Simulation summary

reaction Ru(cymene)(chd)* → Ru(chd)* + cymene* on Ru(10-15) precovered with 5.9 O per nm², 1.69 nm² cell, chd: 1,3-cyclohexadiene, cymene: p-cymene by harmonic transition-state theory on optB88-vdW//rev-vdW-DF2 (remark: the same calculation in rev-vdW-DF2 missed its lab check on clean surfaces' barriers; the barrier may be far too high, as the path may not begin at the reactant's lowest pose; the layer rearranges into a higher form than its reference, and a lower one may exist; the search may have missed a lower arrangement of the layer; the path may rise further; only an estimate, as no saddle converged; may be too fast, as any rise to the separated fragments isn't counted) -> log₁₀ of the reaction probability per gas-surface collision at 300 °C, without blocking by the layer 0.0
N(CH3)2 ligand loss, Mo((CH3)3CN)2(N(CH3)2)2(ads) → Mo((CH3)3CN)2(N(CH3)2)(ads) + N(CH3)2(ads), on Mo(321) with 7.8 O atoms/nm² preadsorbed, supercell area of 1.67 nm² by harmonic transition-state theory on RPBE//rev-vdW-DF2 (remark: the layer rearranges into a higher form than its reference, and a lower one may exist; may be too fast, as any rise to the separated fragments isn't counted) -> log₁₀ of the reaction probability per gas-surface collision at 300 °C, without blocking by the layer -29.3
Ir(CH2CHCH2)(CO)3* → Ir(CH2CCH2)(CO)3* + H* on Ir(111) precovered with 3.1 CH2CHCH2/nm², supercell area of 1.61 nm² by harmonic transition-state theory on optB88-vdW//rev-vdW-DF2 (remark: the same calculation in rev-vdW-DF2 missed its lab check on clean surfaces' barriers; the barrier may be far too high, as the path may not begin at the reactant's lowest pose; may be too fast, as any rise to the separated fragments isn't counted) -> log₁₀ of the reaction probability per gas-surface collision at 300 °C, without blocking by the layer 0.0
surface reaction CH3OH* → CH2OH* + H* over Rh(211) in the presence of 1.7 adsorbed acac groups per nm², 1.78 nm² cell, acac: acetylacetonate by harmonic transition-state theory on optB88-vdW//rev-vdW-DF2 (remark: the same calculation in rev-vdW-DF2 missed its lab check on clean surfaces' barriers; the barrier may be too high, as the path starts above the reactants' lowest state; any barrier to entering the layer is left out) -> log₁₀ of the reaction probability per gas-surface collision at 300 °C, without blocking by the layer -0.5